First-principles data

harmonic transition-state theory on optB88-vdW//rev-vdW-DF2 predicts that the reaction HCO* → CO* + H* on Si-terminated CoSi2(111) (remark: the same calculation in rev-vdW-DF2 missed its lab check on barriers) has a log10 of the forward rate constant in s⁻¹ at 200 °C of 4.1, a log10 of the forward rate constant in s⁻¹ at 300 °C of 5.8, a log10 of the forward rate constant in s⁻¹ at 400 °C of 7.1 and a base-10 logarithm of the per-site reverse rate constant in s⁻¹ at 300 °C and unit coverages of -0.5. harmonic transition-state theory on rev-vdW-DF2 predicts that breakdown of CHNC already adsorbed on molybdenum (111) into HCN* and adsorbed C (remark: this method missed its lab check on barriers) has a log10 of the forward rate constant in s⁻¹ at 200 °C of 2.9, a log10 of the forward rate constant in s⁻¹ at 300 °C of 4.6, a log10 of the forward rate constant in s⁻¹ at 400 °C of 5.9 and a base-10 logarithm of the per-site reverse rate constant in s⁻¹ at 300 °C and unit coverages of -1.4. harmonic transition-state theory on r²SCAN+rVV10//rev-vdW-DF2 predicts that CH$_3$CH$_2$CH$_2$C* → CH$_3$CH$_2$CHC* + H* on Rh(111) (remark: the same calculation in rev-vdW-DF2 missed its lab check on barriers; the slab's lower magnetic state isn't used) has a log10 of the forward rate constant in s⁻¹ at 200 °C of 7.0, a log10 of the forward rate constant in s⁻¹ at 300 °C of 8.1, a log10 of the forward rate constant in s⁻¹ at 400 °C of 8.8 and a base-10 logarithm of the per-site reverse rate constant in s⁻¹ at 300 °C and unit coverages of 6.6. harmonic transition-state theory on optB88-vdW//rev-vdW-DF2 predicts that the reaction AlH(N(CH3)3)* → AlH* + N(CH3)3* on Al-terminated RuAl(100) (remark: the same calculation in rev-vdW-DF2 missed its lab check on barriers; no saddle was found on the path) has a log10 of the forward rate constant in s⁻¹ at 200 °C of 12.2, a log10 of the forward rate constant in s⁻¹ at 300 °C of 12.6, a log10 of the forward rate constant in s⁻¹ at 400 °C of 12.9 and a base-10 logarithm of the per-site reverse rate constant in s⁻¹ at 300 °C and unit coverages of 9.5. harmonic transition-state theory on r²SCAN+rVV10//rev-vdW-DF2 gives Al(CH$_3$)$_3$Cl* + Ti(CH$_3$)Cl$_2$* → Ti(CH$_3$)$_2$Cl$_2$* + Al(CH$_3$)$_2$Cl* on Al$_3$Ti(110) (Al termination) (remark: the same calculation in rev-vdW-DF2 missed its lab check on barriers; may include the slab's own magnetism; the saddle is only one stage's, and another may be higher; DFT didn't follow the whole path) a log10(k$_f$/s⁻¹) at 200 °C, per site at unit coverages of 8.8, a log10(k$_f$/s⁻¹) at 300 °C, per site at unit coverages of 9.3 and a log10(k$_f$/s⁻¹) at 400 °C, per site at unit coverages of 9.7. harmonic transition-state theory on r²SCAN+rVV10//rev-vdW-DF2 gives CH$_3$CH$_2$C* → CH$_3$CHC* + H* on Al/Sc-terminated Al$_3$Sc(111) (remark: the same calculation in rev-vdW-DF2 missed its lab check on barriers) a log10 of the forward rate constant in s⁻¹ at 200 °C of 9.3, a log10 of the forward rate constant in s⁻¹ at 300 °C of 10.0, a log10 of the forward rate constant in s⁻¹ at 400 °C of 10.5 and a base-10 logarithm of the per-site reverse rate constant in s⁻¹ at 300 °C and unit coverages of 5.3. harmonic transition-state theory on r²SCAN+rVV10//rev-vdW-DF2 gives the splitting of SiBr$_2$CH$_3$* into CH$_3$* and SiBr$_2$* on the Mo$_3$Si(110) surface with silicon as the outermost layer (remark: the same calculation in rev-vdW-DF2 missed its lab check on barriers) a log10 of the forward rate constant in s⁻¹ at 200 °C of -0.9, a log10 of the forward rate constant in s⁻¹ at 300 °C of 1.4, a log10 of the forward rate constant in s⁻¹ at 400 °C of 3.1 and a base-10 logarithm of the per-site reverse rate constant in s⁻¹ at 300 °C and unit coverages of 4.1. harmonic transition-state theory on r²SCAN+rVV10//rev-vdW-DF2 gives the reaction Ru(CH3C(CH2)CC(CH2)CH3)* → Ru* + CH3C(CH2)CC(CH2)CH3* on Ru(10-11) (remark: the same calculation in rev-vdW-DF2 missed its lab check on barriers; only an estimate, as no saddle converged) a log10 of the forward rate constant in s⁻¹ at 200 °C of 6.0, a log10 of the forward rate constant in s⁻¹ at 300 °C of 7.3, a log10 of the forward rate constant in s⁻¹ at 400 °C of 8.2 and a base-10 logarithm of the per-site reverse rate constant in s⁻¹ at 300 °C and unit coverages of 4.7. harmonic transition-state theory on r²SCAN+rVV10//rev-vdW-DF2 predicts that cyclo[C(CH$_2$CH$_3$)(SiCl)CHCHCHCH]* ⟶ cyclo[C(CH$_2$CH$_3$)(Si)CHCHCHCH]* + Cl* on NiSi$_2$(111) with Si termination (remark: the same calculation in rev-vdW-DF2 missed its lab check on barriers) has a log10 of the forward rate constant in s⁻¹ at 200 °C of 2.1, a log10 of the forward rate constant in s⁻¹ at 300 °C of 4.2, a log10 of the forward rate constant in s⁻¹ at 400 °C of 5.7 and a base-10 logarithm of the per-site reverse rate constant in s⁻¹ at 300 °C and unit coverages of 3.1. harmonic transition-state theory on rev-vdW-DF2 predicts that the elementary step *CH$_3$CH$_2$CH$_3$ → *CH$_3$CHCH$_3$ + *H on the Si/Ti-terminated (131) facet of TiSi$_2$ (C54 structure, a < b < c) (remark: this method missed its lab check on barriers) has a log10 of the forward rate constant in s⁻¹ at 200 °C of 4.5, a log10 of the forward rate constant in s⁻¹ at 300 °C of 5.9, a log10 of the forward rate constant in s⁻¹ at 400 °C of 6.8, a base-10 logarithm of the per-site reverse rate constant in s⁻¹ at 300 °C and unit coverages of 8.5 and a log10 γ at 300 °C, γ = reaction probability per gas-surface collision of -4.2. harmonic transition-state theory on r²SCAN+rVV10//rev-vdW-DF2 gives Ti(NH$_2$)I* → Ti(NH)I* + H* on N/Ti-terminated TiN(100) (remark: the same calculation in rev-vdW-DF2 missed its lab check on barriers; the barrier may be too low, as DFT didn't follow the whole path) a log10 of the forward rate constant in s⁻¹ at 200 °C of 5.3, a log10 of the forward rate constant in s⁻¹ at 300 °C of 6.7, a log10 of the forward rate constant in s⁻¹ at 400 °C of 7.6 and a base-10 logarithm of the per-site reverse rate constant in s⁻¹ at 300 °C and unit coverages of 9.2. harmonic transition-state theory on rev-vdW-DF2 predicts that the elementary step CH$_3$C* → CH$_2$C* + H* on the Si-terminated (210) surface of HfSi (cell with b < c < a) (remark: this method missed its lab check on barriers) has a log10 of the forward rate constant in s⁻¹ at 200 °C of 7.9, a log10 of the forward rate constant in s⁻¹ at 300 °C of 8.7, a log10 of the forward rate constant in s⁻¹ at 400 °C of 9.3 and a base-10 logarithm of the per-site reverse rate constant in s⁻¹ at 300 °C and unit coverages of 9.7.